According to r2SCAN+rVV10//rev-vdW-DF2, an adlayer of PF3 on Si-terminated MnP-type RhSi(011) (axes b < a < c) (1.58 nm² cell) (remark: not checked against measurements) has an adsorption energy per adsorbate averaged over the adlayer, 0.6 per square nanometre, negative if bound of -1.45 eV, an adsorption energy per adsorbate averaged over the adlayer, 1.3 per square nanometre, negative if bound of -1.46 eV, an adsorption energy per adsorbate averaged over the adlayer, 1.9 per square nanometre, negative if bound of -1.47 eV, an adsorption energy per adsorbate averaged over the adlayer, 2.5 per square nanometre, negative if bound of -1.48 eV, an adsorption energy per adsorbate averaged over the adlayer, 3.2 per square nanometre, negative if bound of -1.42 eV and an adsorption energy per adsorbate averaged over the adlayer, 3.8 per square nanometre, negative if bound of -1.39 eV.

At the transition-state theory with Eckart tunneling on PBE0-D3(BJ)//ωB97X-D3(BJ) level, the gas-phase reaction Hf(N(CH3)2)3Cp + SiH3NHSiH3 → Hf(N(SiH3)2)(N(CH3)2)2Cp + HN(CH3)2 (second reactant: a molecular model of an imide bridge; surface modeled: silicon nitride) (remark: not checked against measurements) shows a decadic logarithm of the reaction rate constant in cm³ per molecule per second at 100 °C in the high-pressure limit of -19.3, a decadic logarithm of the reaction rate constant in cm³ per molecule per second at 200 °C in the high-pressure limit of -18.9, a decadic logarithm of the reaction rate constant in cm³ per molecule per second at 300 °C in the high-pressure limit of -18.6 and a decadic logarithm of the reaction rate constant in cm³ per molecule per second at 400 °C in the high-pressure limit of -18.3.

At the ωB97X-D3(BJ) level, the gas-phase protonolysis TS for TiF4 + (CH3)3CNH2 → Ti((CH3)3CNH)F3 + HF (S = 0 pathway) shows a breaking Ti–F bond length of 2.41 Å, a Mayer bond order of the breaking Ti–F bond of 0.30, a breaking H–N bond length of 1.55 Å, a Mayer bond order of the breaking H–N bond of 0.18, a forming Ti–N bond length of 1.94 Å and a BO_Mayer(Ti–N) of the forming bond of 0.93.

According to DFT-LDA, wurtzite-structure AlN containing 8.33 at.% magnesium and 8.33 at.% zirconium relative to total cations ((0001) layer biaxially strained by -3%, one Al40Mg4Zr4N48 quasirandom cell, no configurational averaging) (remark: the same calculation in r2SCAN+rVV10 missed its lab check) has an optical dielectric constant normal to the c-axis of 4.89 and an optical dielectric constant along the c-axis of 5.20.